At the DFT-r2SCAN level, MoZr4 in No. 12 shows an average interband ε2 from 800 to 2500 nm of 59.5, a spectrally averaged (700–1350 nm) volume-normalised absorption of a small nanosphere in water of 3.9 μm² per μm³ and a spectrally averaged (400–700 nm) volume-normalised absorption of a small nanosphere in water of 13.9 μm² per μm³.
At the DFT-r2SCAN level, O3-TiNaO2 shows an average interband ε2 from 800 to 2500 nm of 3.0, a spectrally averaged (700–1350 nm) volume-normalised absorption of a small nanosphere in water of 28.9 μm² per μm³ and a spectrally averaged (400–700 nm) volume-normalised absorption of a small nanosphere in water of 2.8 μm² per μm³.
At the DFT-r2SCAN level, Cu37Ga9Si6 in P3 shows an average interband ε2 from 800 to 2500 nm of 35.3, a spectrally averaged (700–1350 nm) volume-normalised absorption of a small nanosphere in water of 4.3 μm² per μm³ and a spectrally averaged (400–700 nm) volume-normalised absorption of a small nanosphere in water of 15.6 μm² per μm³.
At the DFT-r2SCAN level, Al14Zn3Ta2Ge in No. 129 shows an average interband ε2 from 800 to 2500 nm of 110.5, a spectrally averaged (700–1350 nm) volume-normalised absorption of a small nanosphere in water of 1.9 μm² per μm³ and a spectrally averaged (400–700 nm) volume-normalised absorption of a small nanosphere in water of 8.3 μm² per μm³.
At the DFT-r2SCAN level, Ca3LaTa4C2N6 in R-3m shows an average interband ε2 from 800 to 2500 nm of 12.1, a spectrally averaged (700–1350 nm) volume-normalised absorption of a small nanosphere in water of 11.5 μm² per μm³ and a spectrally averaged (400–700 nm) volume-normalised absorption of a small nanosphere in water of 21.3 μm² per μm³.
At the DFT-r2SCAN level, InNi4Dy in No. 216 shows an average interband ε2 from 800 to 2500 nm of 53.7, a spectrally averaged (700–1350 nm) volume-normalised absorption of a small nanosphere in water of 4.2 μm² per μm³ and a spectrally averaged (400–700 nm) volume-normalised absorption of a small nanosphere in water of 20.3 μm² per μm³.
At the DFT-r2SCAN level, Nb5TaC6 in No. 12 shows an average interband ε2 from 800 to 2500 nm of 16.7, a spectrally averaged (700–1350 nm) volume-normalised absorption of a small nanosphere in water of 5.8 μm² per μm³ and a spectrally averaged (400–700 nm) volume-normalised absorption of a small nanosphere in water of 21.0 μm² per μm³.
At the DFT-r2SCAN level, IrLaSr4 in No. 87 shows an average interband ε2 from 800 to 2500 nm of 29.0, a spectrally averaged (700–1350 nm) volume-normalised absorption of a small nanosphere in water of 7.9 μm² per μm³ and a spectrally averaged (400–700 nm) volume-normalised absorption of a small nanosphere in water of 40.5 μm² per μm³.
According to r2SCAN+D4, Si2As2Te5 in No. 164 has an average interband ε2 from 800 to 2500 nm of 93.9.
According to DFT-r2SCAN, Hf4ZrN6 in Cmcm has an average interband ε2 from 800 to 2500 nm of 16.5, a spectrally averaged (700–1350 nm) volume-normalised absorption of a small nanosphere in water of 14.5 μm² per μm³ and a spectrally averaged (400–700 nm) volume-normalised absorption of a small nanosphere in water of 14.4 μm² per μm³.
According to DFT-r2SCAN, BiLa8Se7 in No. 225 has an average interband ε2 from 800 to 2500 nm of 12.6, a spectrally averaged (700–1350 nm) volume-normalised absorption of a small nanosphere in water of 24.0 μm² per μm³ and a spectrally averaged (400–700 nm) volume-normalised absorption of a small nanosphere in water of 20.7 μm² per μm³.
At the DFT-r2SCAN level, Ca4MgIr in F-43m shows an average interband ε2 from 800 to 2500 nm of 34.9, a spectrally averaged (700–1350 nm) volume-normalised absorption of a small nanosphere in water of 6.9 μm² per μm³ and a spectrally averaged (400–700 nm) volume-normalised absorption of a small nanosphere in water of 31.8 μm² per μm³.
According to DFT-r2SCAN, Ca8Mg2NiPt in P422 has an average interband ε2 from 800 to 2500 nm of 26.0, a spectrally averaged (700–1350 nm) volume-normalised absorption of a small nanosphere in water of 5.5 μm² per μm³ and a spectrally averaged (400–700 nm) volume-normalised absorption of a small nanosphere in water of 55.9 μm² per μm³.
At the DFT-r2SCAN level, Sr4Ir6O19 in I23 (wavelength: 633, thickness: 10) shows an average interband ε2 from 800 to 2500 nm of 21.9.
At the DFT-r2SCAN level, IrCa4Sr in No. 87 shows an average interband ε2 from 800 to 2500 nm of 26.9, a spectrally averaged (700–1350 nm) volume-normalised absorption of a small nanosphere in water of 7.8 μm² per μm³ and a spectrally averaged (400–700 nm) volume-normalised absorption of a small nanosphere in water of 46.6 μm² per μm³.
According to DFT-r2SCAN, ReV in No. 221 has an average interband ε2 from 800 to 2500 nm of 58.5, a spectrally averaged (700–1350 nm) volume-normalised absorption of a small nanosphere in water of 4.6 μm² per μm³ and a spectrally averaged (400–700 nm) volume-normalised absorption of a small nanosphere in water of 9.1 μm² per μm³.